First-principles data

AmO2 (I41/amd, tetragonal)
functional: PBEsol+U
max. atomic spin moment m_s: 5.357 μ_B

Ga5MgPt4 (Cm, monoclinic), -1% uniaxial strain along [001]
functional: DFT-PBEsol
computed band gap E_g: 0.0 eV

FeHfMnNb (F-43m, cubic)
functional: DFT (r2SCAN)
remark: without LO-TO splitting
top zone-centre optical mode: 267 cm⁻¹

Cu6InSn (P-6m2, hexagonal), -1.5% biaxial strain in the (0001) plane
functional: optPBE-vdW
electronic density of states near the Fermi level (within about 0.2 eV): 0.306 states/eV per atom
E_strain: 3.568 meV per atom
average in-plane stress (σ_xx + σ_yy)/2 (tensile > 0): -2.364 GPa

KAlTe2 (P42/m), +1.5% biaxial strain in the (001) plane
functional: DFT (r2SCAN)
average electron effective mass: 0.74 m_0

AlNaS2 (P-3m1, trigonal)
functional: DFT (r2SCAN)
remark: doubtful
hole conductivity effective mass (directional harmonic mean): 0.816 m_0

ordered Fe3Ga0.5In0.5 (P4/mmm, tetragonal), on the lattice of Fe6GaAl
functional: DFT-PBEsol
electronic density of states near the Fermi level (within about 0.2 eV): 0.564 states/eV per atom
near-E_F spin polarization: -0.82 %
shear modulus (VRH average): 80.46 GPa
E_VRH: 216.6 GPa
c11: 273.5 GPa
c12: 220.8 GPa

HgNaTe (C2/m, monoclinic)
functional: DFT (r2SCAN)
average electron effective mass: 0.30 m_0